Simulation summary

Q: What does LAK on r2SCAN geometries give for a Zn atom (bonded to 4 O; 3.80 Å from the defect) at interstitial H (charge -1; as a hydroxyl; nearest metals In at 2.6 Å, In at 2.7 Å, Ga at 2.8 Å, In at 2.8 Å and In at 3.0 Å) in a-InGaZnO4 cooled at a rate of 270 × 10¹² K/s (remark: such values missed their lab check; a learned potential made the glass; metals trap two of the electrons, and in HSE06 such forms are almost never as stable as charge +1; includes a lasting rearrangement of the glass)?
A: The ⁶⁷Zn C_Q is 21.9 MHz.

Task: estimate the PBE0-D3(BJ)//ωB97X-D3(BJ) result for the gas-phase dissociative electron attachment e⁻ + Zr(OEt)4 → Zr(OEt)3⁻ + OEt (remark: not checked against measurements; a structure keeps a stray imaginary mode).
Answer: 0 K thermochemical threshold energy 4.43 eV

Q: What does rev-vdW-DF2 give for the reaction PhEt* + O* → cyclo[C(CHCH3)CHCHCHCHCH]* + OH* on Mo(111) (PhEt: ethylbenzene)?
A: The TS C···H distance (bond cleavage) is 1.50 Å, the H-O separation at the saddle point for the nascent bond is 1.29 Å, the magnitude of the imaginary vibrational wavenumber at the saddle point, slab kept rigid is 1502 cm^-1, the net charge on the adsorbate at the saddle point (Bader partitioning) is -2.05 e and the zero-point vibrational energy correction to the forward reaction barrier is -0.14 eV.

Q: What does r2SCAN+rVV10 give for the short-circuited Rh(111)/Pca2_1-Hf0.5Zr0.5O2(001)/Rh(111) heterostructure (8 cation planes thick, ordered alloy, fcc Rh strained to fit the film, abrupt single-domain model, polarization counted from cubic fluorite, at the interface that the polarization points toward) (remark: not checked against measurements; the electrode is strained by up to 5.4%)?
A: The areal density of O(film)–Rh(electrode) contacts is 7.6 per nm², the length of the shortest contact between oxygen in the film and rhodium in the electrode is 2.14 Å, the average contact length d_avg from oxygen in the film to rhodium in the electrode is 2.17 Å, the areal density of Zr(film)–Rh(electrode) contacts is 18.9 per nm², the length of the shortest contact between zirconium in the film and rhodium in the electrode is 2.62 Å and the average contact length d_avg from zirconium in the film to rhodium in the electrode is 3.26 Å.